Crystal, System, Theory, Remark, Result
[Fe(H2O)6]³⁺(aq) + C6H4O2²⁻(aq) ⇌ [Fe(C6H4O2)(H2O)4]⁺(aq) + 2 H2O, "ligand, in any protonation state: catecholate", r2SCAN-D4/SMD//B3LYP-D4 with no outer waters, "the same calculation in ωB97M-V/SMD missed its lab check; the method's mean absolute error on like measurements is 8.8 log units; a ligand is largely a radical, so the oxidation state is only formal", log10 of the association constant at 25 °C 51.8
[Pt(H2O)4]²⁺ + C2H3N3 ⇌ [Pt(C2H3N3)(H2O)3]²⁺ + H2O in water, "ligand, in any protonation state: 1,2,4-triazole", PBE0-D3(BJ)/SMD//B3LYP-D4 with no outer waters, the same calculation in ωB97M-V/SMD missed its lab check; the method's mean absolute error on like measurements is 8.8 log units, log10 of the association constant at 25 °C 13.7
reaction of [Cu(H2O)6]²⁺ with CHN4⁻ in water to give [Cu(CHN4)(H2O)4]⁺ and 2 H2O, "ligand, in any protonation state: tetrazolate", ωB97M-V/SMD//B3LYP-D4 with 12 explicit outer waters, this method missed its lab check; the method's mean absolute error on like measurements is 1.8 log units, log10 of the association constant at 25 °C 4.1; ΔG°_rxn(25 °C) -23.5 kJ mol⁻¹
[Mo(H2O)6]³⁺(aq) + NO3⁻(aq) ⇌ [Mo(NO3)(H2O)5]²⁺(aq) + H2O, "ligand, in any protonation state: nitrate", LC-ωPBE-D3(BJ)/SMD//B3LYP-D4 with no outer waters, the same calculation in ωB97M-V/SMD missed its lab check; the method's mean absolute error on like measurements is 8.8 log units, log10 of the association constant at 25 °C 3.3
[Ru(H2O)6]³⁺(aq) + C7H5O2⁻(aq) ⇌ [Ru(C7H5O2)(H2O)5]²⁺(aq) + H2O, "ligand, in any protonation state: benzoate", ωB97M-V/SMD//B3LYP-D4 with no outer waters, this method missed its lab check; the method's mean absolute error on like measurements is 8.1 log units, log10 of the association constant at 25 °C 15.7; ΔG°_rxn(25 °C) -89.4 kJ mol⁻¹
reaction [Ru(H2O)6]³⁺ + C3H5O3⁻ ⇌ [Ru(C3H5O3)(H2O)4]²⁺ + 2 H2O in aqueous solution, "ligand, in any protonation state: L-lactate", PBE0-D3(BJ)/SMD//B3LYP-D4 with no outer waters, the same calculation in ωB97M-V/SMD missed its lab check; the method's mean absolute error on like measurements is 8.8 log units, log10 of the association constant at 25 °C 14.9
[Pb(H2O)6]²⁺ + NH3 ⇌ [Pb(NH3)(H2O)5]²⁺ + H2O in water, -, ωB97M-V/SMD//B3LYP-D4 with no outer waters, this method missed its lab check; the method's mean absolute error on like measurements is 8.1 log units, log10 of the association constant at 25 °C 3.5; ΔG°_rxn(25 °C) -19.9 kJ mol⁻¹
reaction of [Sn(H2O)5]²⁺ with NO3⁻ in water to give [Sn(NO3)(H2O)3]⁺ and 2 H2O, "ligand, in any protonation state: nitrate", r2SCAN-D4/SMD//B3LYP-D4 with no outer waters, the same calculation in ωB97M-V/SMD missed its lab check; the method's mean absolute error on like measurements is 8.8 log units, log10 of the association constant at 25 °C 3.9
the aqueous equilibrium [Ru(H2O)6]³⁺ + CH3O3S⁻ ⇌ [Ru(CH3O3S)(H2O)5]²⁺ + H2O, "ligand, in any protonation state: methanesulfonate", PBE0-D3(BJ)/SMD//B3LYP-D4 with no outer waters, the same calculation in ωB97M-V/SMD missed its lab check; the method's mean absolute error on like measurements is 8.8 log units, log10 of the association constant at 25 °C 7.1
aqueous equilibrium [FeCl4]⁻ + Cl⁻ + H2O ⇌ [FeCl5(H2O)]²⁻, -, r2SCAN-D4/SMD//B3LYP-D4 with no outer waters, the same calculation in ωB97M-V/SMD missed its lab check; the method's mean absolute error on like measurements is 8.8 log units, log10 of the association constant at 25 °C -7.0
the aqueous equilibrium [Fe(H2O)6]²⁺ + C3H2O4²⁻ ⇌ [Fe(C3H2O4)(H2O)4] + 2 H2O, "ligand, in any protonation state: malonate", ωB97M-V/SMD//B3LYP-D4 with 12 explicit outer waters, this method missed its lab check; the method's mean absolute error on like measurements is 1.8 log units, log10 of the association constant at 25 °C 5.0; ΔG°_rxn(25 °C) -28.8 kJ mol⁻¹
[ScF3(H2O)3] + F⁻ = [ScF4(H2O)2]⁻ + H2O in water, -, r2SCAN-D4/SMD//B3LYP-D4 with no outer waters, the same calculation in ωB97M-V/SMD missed its lab check; the method's mean absolute error on like measurements is 8.8 log units, log10 of the association constant at 25 °C 15.6
the aqueous equilibrium [Ni(H2O)6]²⁺ + C3H3N2⁻ ⇌ [Ni(C3H4N2)(OH)(H2O)4]⁺ + H2O, "ligand, in any protonation state: pyrazole", ωB97M-V/C-PCM//B3LYP-D4 with no outer waters, the same calculation in ωB97M-V/SMD missed its lab check, log10 of the association constant at 25 °C 16.5
[Ga(H2O)6]³⁺(aq) + H3SiO4⁻(aq) ⇌ [Ga(H3SiO4)(H2O)5]²⁺(aq) + H2O, "ligand, in any protonation state: silicate", r2SCAN-D4/SMD//B3LYP-D4 with 12 explicit outer waters, the same calculation in ωB97M-V/SMD missed its lab check; the method's mean absolute error on like measurements is 1.9 log units, log10 of the association constant at 25 °C 5.6
[Ga(H2O)6]³⁺ + C7H6N2 ⇌ [Ga(C7H6N2)(H2O)5]³⁺ + H2O in water, "ligand, in any protonation state: benzimidazole", PBE0-D3(BJ)/SMD//B3LYP-D4 with 12 explicit outer waters, the same calculation in ωB97M-V/SMD missed its lab check; the method's mean absolute error on like measurements is 2.2 log units, log10 of the association constant at 25 °C 2.7
[Ga(H2O)6]³⁺(aq) + C4H4NO2⁻(aq) ⇌ [Ga(C4H5NO2)(OH)(H2O)4]²⁺(aq) + H2O, "ligand, in any protonation state: succinimidate", r2SCAN-D4/SMD//B3LYP-D4 with no outer waters, the same calculation in ωB97M-V/SMD missed its lab check; the method's mean absolute error on like measurements is 8.8 log units, log10 of the association constant at 25 °C 15.6
the aqueous equilibrium [Co(H2O)6]³⁺ + C3H3N2⁻ ⇌ [Co(C3H4N2)(OH)(H2O)4]²⁺ + H2O, "ligand, in any protonation state: pyrazole", r2SCAN-D4/SMD//B3LYP-D4 with 12 explicit outer waters, the same calculation in ωB97M-V/SMD missed its lab check; the method's mean absolute error on like measurements is 1.9 log units, log10 of the association constant at 25 °C 19.1
reaction of [Cu(H2O)6]²⁺ with C3H5O3⁻ in water to give [Cu(C3H5O3)(H2O)4]⁺ and 2 H2O, "ligand, in any protonation state: L-lactate", ωB97M-V/SMD//B3LYP-D4 with no outer waters, this method missed its lab check; the method's mean absolute error on like measurements is 8.1 log units, log10 of the association constant at 25 °C 8.6; ΔG°_rxn(25 °C) -49.3 kJ mol⁻¹
[Zn(C2H3N3)(H2O)5]²⁺ + C2H3N3 ⇌ [Zn(C2H3N3)2(H2O)4]²⁺ + H2O in water, "ligand, in any protonation state: 1,2,4-triazole", ωB97M-V/C-PCM//B3LYP-D4 with no outer waters, the same calculation in ωB97M-V/SMD missed its lab check, log10 of the association constant at 25 °C 1.0
reaction [La(H2O)9]³⁺ + HO2⁻ ⇌ [La(HO2)(H2O)7]²⁺ + 2 H2O in aqueous solution, "ligand, in any protonation state: peroxide", LC-ωPBE-D3(BJ)/SMD//B3LYP-D4 with no outer waters, the same calculation in ωB97M-V/SMD missed its lab check; the method's mean absolute error on like measurements is 8.8 log units, log10 of the association constant at 25 °C 10.7
the aqueous equilibrium [Mn(H2O)6]²⁺ + C2H4NO2⁻ ⇌ [Mn(C2H4NO2)(H2O)4]⁺ + 2 H2O, "ligand, in any protonation state: glycinate", PBE0-D3(BJ)/SMD//B3LYP-D4 with 12 explicit outer waters, the same calculation in ωB97M-V/SMD missed its lab check; the method's mean absolute error on like measurements is 2.2 log units, log10 of the association constant at 25 °C 6.2
reaction of [Cd(H2O)7]²⁺ with C3H3N2⁻ in water to give [Cd(C3H3N2)(H2O)5]⁺ and 2 H2O, "ligand, in any protonation state: pyrazole", DLPNO-CCSD(T)/CBS//B3LYP-D4 plus ωB97M-V/SMD solvation with no outer waters, the same calculation in ωB97M-V/SMD missed its lab check; the method's mean absolute error on like measurements is 9.5 log units, log10 of the association constant at 25 °C 13.5
[Fe(H2O)6]²⁺ + NH2OH ⇌ [Fe(NH2OH)(H2O)5]²⁺ + H2O in water, "ligand, in any protonation state: hydroxylamine", PBE0-D3(BJ)/SMD//B3LYP-D4 with no outer waters, the same calculation in ωB97M-V/SMD missed its lab check; the method's mean absolute error on like measurements is 8.8 log units, log10 of the association constant at 25 °C 2.0
aqueous equilibrium [GaF5]²⁻ + F⁻ ⇌ [GaF6]³⁻, -, r2SCAN-D4/SMD//B3LYP-D4 with no outer waters, the same calculation in ωB97M-V/SMD missed its lab check; the method's mean absolute error on like measurements is 8.8 log units, log10 of the association constant at 25 °C 5.0
the aqueous equilibrium [Ga(C2H4NO2)(H2O)4]²⁺ + C2H4NO2⁻ ⇌ [Ga(C2H4NO2)2(H2O)2]⁺ + 2 H2O, "ligand, in any protonation state: glycinate", DLPNO-CCSD(T)/CBS//B3LYP-D4 plus ωB97M-V/SMD solvation with no outer waters, the same calculation in ωB97M-V/SMD missed its lab check; the method's mean absolute error on like measurements is 9.5 log units, log10 of the association constant at 25 °C 21.1
[Cu(H2O)6]²⁺ + C2H2O2S²⁻ = [Cu(C2H2O2S)(H2O)3] + 3 H2O (aqueous), "ligand, in any protonation state: thioglycolate", r2SCAN-D4/SMD//B3LYP-D4 with no outer waters, the same calculation in ωB97M-V/SMD missed its lab check; the method's mean absolute error on like measurements is 8.8 log units, log10 of the association constant at 25 °C 36.3
the aqueous equilibrium [Co(NH3)3(H2O)3]³⁺ + NH3 ⇌ [Co(NH3)4(H2O)2]³⁺ + H2O, -, DLPNO-CCSD(T)/CBS//B3LYP-D4 plus ωB97M-V/SMD solvation with no outer waters, the same calculation in ωB97M-V/SMD missed its lab check; the method's mean absolute error on like measurements is 9.5 log units; a species may have a lower form, log10 of the association constant at 25 °C 8.7
the aqueous equilibrium [Ba(H2O)9]²⁺ + NH3 ⇌ [Ba(NH3)(H2O)8]²⁺ + H2O, -, ωB97M-V/SMD//B3LYP-D4 with 12 explicit outer waters, this method missed its lab check; the method's mean absolute error on like measurements is 1.8 log units, log10 of the association constant at 25 °C -0.2; ΔG°_rxn(25 °C) 1.1 kJ mol⁻¹
reaction [Bi(H2O)8]³⁺ + HO2⁻ ⇌ [Bi(H2O2)(OH)(H2O)4]²⁺ + 3 H2O in aqueous solution, "ligand, in any protonation state: peroxide", PBE0-D3(BJ)/SMD//B3LYP-D4 with no outer waters, the same calculation in ωB97M-V/SMD missed its lab check; the method's mean absolute error on like measurements is 8.8 log units, log10 of the association constant at 25 °C 18.5
[In(NH2OH)2(H2O)4]³⁺ + NH2OH ⇌ [In(NH2OH)3(H2O)3]³⁺ + H2O in water, "ligand, in any protonation state: hydroxylamine", ωB97M-V/C-PCM//B3LYP-D4 with no outer waters, the same calculation in ωB97M-V/SMD missed its lab check, log10 of the association constant at 25 °C 4.4
aqueous complexation reaction [Co(H2O)6]³⁺ + Cl⁻ = [CoCl(H2O)5]²⁺ + H2O, -, DLPNO-CCSD(T)/CBS//B3LYP-D4 plus ωB97M-V/SMD solvation with no outer waters, the same calculation in ωB97M-V/SMD missed its lab check; the method's mean absolute error on like measurements is 9.5 log units; a large T1 diagnostic, log10 of the association constant at 25 °C 19.2
reaction of [Zn(H2O)6]²⁺ with C3H6NO2⁻ in water to give [Zn(C3H6NO2)(H2O)4]⁺ and 2 H2O, "ligand, in any protonation state: L-alaninate", ωB97M-V/SMD//B3LYP-D4 with 12 explicit outer waters plus a DLPNO-CCSD(T) correction found without them, the same calculation in ωB97M-V/SMD missed its lab check; the method's mean absolute error on like measurements is 2.3 log units, log10 of the association constant at 25 °C 8.7